* hexagonal Na1 O2 Ta1 [P63/mmc]: r²SCAN V/N 11 Å³ per atom
* trigonal B2 Hf1 N2 O9 Sn3 Ti2 [P312]: r²SCAN V/N 16 Å³ per atom
* orthorhombic Au4 Pd5 Ti1 [Cmmm]: r²SCAN V/N 16 Å³ per atom
* monoclinic Br24 Ca3 Gd1 La1 Th3 [Pm]: r2SCAN+rVV10 V/N 29 Å³ per atom
* tetragonal Al1 Sc1 [P4]: r²SCAN V/N 19 Å³ per atom
* tetragonal F2 Se4 Zn5 [I41/amd]: r2SCAN+rVV10 V/N 20 Å³ per atom
* trigonal K5 Pd7 Sc5 Te19 [P3m1]: r2SCAN+rVV10 V/N 27 Å³ per atom
* AcCo2Si2 [Pnma]: r²SCAN V/N 18 Å³ per atom